{"compound": "NiAuBi3", "space_group": "P2_1/m", "system": "shear strain of +6.75% between the [010] and [001] directions", "method": "rev-vdW-DF2", "density of electronic states g(E) within roughly 0.2 eV on either side of the Fermi level [states/eV per atom]": 0.450, "energy relative to the unstrained structure [meV per atom]": 3.645, "shearing stress (τ) [GPa]": 0.757}
{"compound": "V4Cr", "space_group": "R-3m", "method": "HSE06", "remark": "without LO-TO splitting", "maximum zone-center phonon frequency (no LO-TO splitting) [cm^-1]": 289}